First-principles data

Compound	Space group	Functional	Result
scandium zirconium indium nitride Sc2ZrInN	P4/mmm	DFT (r2SCAN)	reflectance (450 nm) 54 %; reflectance (550 nm) 52 %; reflectance (633 nm) 53 %; reflectance (650 nm) 52 %
intermetallic MgTi2Al2	P4/mbm	DFT (r2SCAN)	states at the Fermi level 0.86 per eV per atom
barium tungsten phosphide BaW2P2	I4/mmm	DFT (r2SCAN)	field gradient Vzz (Ba) -10.7 ×10²¹ V/m²; field gradient's asymmetry (Ba) 0.00; quadrupole coupling size (Ba) 61.1 MHz; highest NQR line (Ba) 30.5 MHz; field gradient Vzz (W) 12.9 ×10²¹ V/m²; field gradient's asymmetry (W) 0.00
SnGeTe2	Pnma	r2SCAN+rVV10	electrons per atom (filled shells, Te 5s) 1.8; band centre from the valence band top (filled shells, Te 5s) -11.40 eV; electrons per atom (filled shells, Te 5p) 4.2; band centre from the valence band top (filled shells, Te 5p) -2.91 eV
intermetallic VFe3	Fm-3m	DFT (r2SCAN)	log moment slope with log volume 1.12; hydrostatic bulk modulus 154 GPa
YRhF7	P21/c	DFT (r2SCAN)	electrons per atom (filled shells, Y 4d) 0.9; band centre from the valence band top (filled shells, Y 4d) -4.15 eV; electrons per atom (filled shells, Rh 4d) 6.6; band centre from the valence band top (filled shells, Rh 4d) -3.27 eV; electrons per atom (filled shells, F 2p) 5.5; band centre from the valence band top (filled shells, F 2p) -3.55 eV
L12 triiron aluminide	-	DFT (r2SCAN)	plasma frequency 3.86 eV; rms Fermi velocity 4.24 ×10⁵ m/s; resistivity times mean free path 15.8 ×10⁻¹⁶ Ω m²; spin polarisation of current 28 %
ThB12H12	Cc	r2SCAN shifted to the HSE06 gap	refractive index at long wavelengths 2.54; electronic permittivity 6.45; refractive index at 589 nm 1.55; birefringence at long wavelengths 0.246; birefringence at 589 nm 0.247; onset of direct absorption at 1 per μm 1.06 eV
TlYCu2F8	I422	hybrid DFT (HSE06)	computed least direct gap 3.87 eV; computed band gap with spin-orbit coupling 3.86 eV
PaMo5O16	P2	r2SCAN+U	largest spin moment within a sphere 0.43 μB
Y3N2S	P-3m1	DFT (r2SCAN)	plasma frequency 3.90 eV; rms Fermi velocity 7.36 ×10⁵ m/s; resistivity times mean free path 24.0 ×10⁻¹⁶ Ω m²; lowest plasma frequency 2.06 eV; highest plasma frequency 4.54 eV; resistivity times mean free path along best axis 17.8 ×10⁻¹⁶ Ω m²
intermetallic ZrIrZn	Cmcm	DFT (r2SCAN)	mean interband ε2 from 800 to 2500 nm 22
strontium calcium yttrium telluride Sr2CaYTe4	P2/m	r2SCAN+rVV10	colour CIELAB (L*) 47; colour CIELAB (a*) 0.00; colour CIELAB (b*) -11; colour CIELAB (C*) 11
rubidium sodium gold antimonide Rb3NaAu2Sb2	Pm	r2SCAN+rVV10 shifted to the HSE06 gap	refractive index at long wavelengths 2.81; electronic permittivity 7.90; refractive index at 589 nm 3.77; birefringence at long wavelengths 0.586; birefringence at 589 nm 1.313; onset of direct absorption at 1 per μm 1.68 eV
titanium molybdenum silicide Ti2MoSi6	C222	DFT (r2SCAN)	energy of formation -0.51 eV per atom
intermetallic Pd2AgCd3	P4/mmm	DFT (r2SCAN)	reflectance (450 nm) 44 %; reflectance (550 nm) 62 %; reflectance (633 nm) 76 %; reflectance (650 nm) 78 %
Sr4SiAs4	P42/nmc	r2SCAN+rVV10	bulk modulus 48 GPa
calcium lanthanum platinum germanide CaLaPt5Ge2	P4/mmm	DFT (r2SCAN)	width of hyperbolic range 0.00 eV; mean interband ε2 from 800 to 2500 nm 36
sodium lithium rhenium oxide Na4LiReO6	C2/m	DFT (r2SCAN)	computed least direct gap 2.58 eV; computed band gap with spin-orbit coupling 2.50 eV
iron titanium nitride FeTi5N6	C2/m	DFT (r2SCAN)	states at the Fermi level per eV per atom of its element (Fe 3d) 0.88; states at the Fermi level per eV per atom of its element (Ti 3d) 0.61; states at the Fermi level per eV per atom of its element (N 2p) 0.10
C6H6MnN4S2	P21/c	r2SCAN+rVV10	mean Bader charge (Mn) 1.56 e; mean Bader charge (C) 0.51 e; mean Bader charge (N) -1.44 e; mean Bader charge (H) 0.12 e; mean Bader charge (S) 0.22 e
lithium silver tin fluoride Li2AgSnF8	Cmmm	r2SCAN shifted to the HSE06 gap	computed onset above band gap 0.02 eV; onset of direct absorption at 10 per μm 3.08 eV; direct absorption at 589 nm 0.00 per μm; efficiency of an ideal solar cell 0.5 μm thick by direct absorption 1.5 %
strontium yttrium telluride SrYTe2	R-3m	r2SCAN+rVV10	field gradient Vzz (Te) -0.19 ×10²¹ V/m²; field gradient's asymmetry (Te) 0.00
intermetallic La6Fe2Au	Immm	DFT (r2SCAN)	largest spin moment within a sphere 2.57 μB
nickel titanium vanadium sulfide NiTiVS4	Cm	DFT (r2SCAN)	field gradient Vzz (Ni) -2.66 ×10²¹ V/m²; field gradient's asymmetry (Ni) 0.88; quadrupole coupling size (Ni) 10.4 MHz; highest NQR line (Ni) 5.84 MHz; field gradient Vzz (Ti) -1.98 ×10²¹ V/m²; field gradient's asymmetry (Ti) 0.40
lanthanum aluminum oxide La3Al2O7	I4/mmm	DFT (r2SCAN)	resistivity times mean free path along worst axis 300 ×10⁻¹⁶ Ω m²
strontium tin nitride Sr3Sn2N2	P21/m	r2SCAN+rVV10	colour CIELAB (L*) 63; colour CIELAB (a*) 3; colour CIELAB (b*) -1; colour CIELAB (C*) 3
NiV4S8	P63/mmc	DFT (r2SCAN)	volume 16.3 Å³ per atom
C17H14CuN5S	P-1	r2SCAN+rVV10 shifted to the HSE06 gap	refractive index at 589 nm (at 31° from a) 1.78; refractive index at 589 nm (at 23° from c) 1.90; refractive index at 589 nm (at 57° from b) 1.99
CaYPd5Ge2	P4/mmm	DFT (r2SCAN)	plasma frequency 4.33 eV; rms Fermi velocity 5.00 ×10⁵ m/s; resistivity times mean free path 14.4 ×10⁻¹⁶ Ω m²; lowest plasma frequency 4.32 eV; highest plasma frequency 4.34 eV; resistivity times mean free path along best axis 13.8 ×10⁻¹⁶ Ω m²
Ca2Au2Zn3	C2/m	DFT (r2SCAN)	states at Fermi level with spin-orbit coupling 0.43 per eV per atom
Ba3Ge2N2	P21/m	r2SCAN+rVV10	mean Bader charge (Ba) 1.31 e; mean Bader charge (Ge) -0.27 e; mean Bader charge (N) -1.69 e